Simulation summary

Formula; Symmetry; System; Method; Result
YSF (yttrium sulfofluoride); Cmcm; (010) face; DFT-r2SCAN; surface energy σ 0.41 J m⁻²
Ge1 Pd1 Sb1; P21/c; -; r²SCAN+rVV10; cell volume per atom 20.2 A^3/atom
In4 O12 Sn3(2-10) slab; P-1; -; DFT-r2SCAN; surface energy σ 1.14 J m⁻²
Hg8 O16 V1 Zn7(100) slab; C2/m; -; DFT-r2SCAN; surface energy σ 0.33 J m⁻²
Ag1 Hf14 O32 Zr1; P1; -; DFT-r2SCAN; B0 201 GPa
Li1 Pd1 Te1(311) slab; F-43m; -; DFT-r2SCAN; surface energy σ 0.63 J m⁻²
Ca3Al2O6 (C3A); R-3; (01-12) face, atoms: as cut; DFT-r2SCAN; "IE (semilocal DFT) 5.05 eV; electron affinity χ from a semilocal functional 1.09 eV"
B1 Fe2 Ga1 O5; Pbam; -; r²SCAN+U; theoretical band gap Eg 1.73 eV
B2 Ca1 Rh2; Fddd; -; DFT-r2SCAN; E_f -0.70 eV per atom
MnB4; Pnnm; double counting: fixed, kelvin: 600; r²SCAN+DMFT at 600 K with a fixed double counting, paramagnetic; DMFT spectral gap in the paramagnetic state 0.0 eV
Ca3 Ge1 O9 Si2; P-1; -; DFT-r2SCAN; cell volume per atom 13.6 A^3/atom
As1 Ge1 Na1(10-10) slab; P63mc; -; DFT-r2SCAN; surface energy σ 0.62 J m⁻²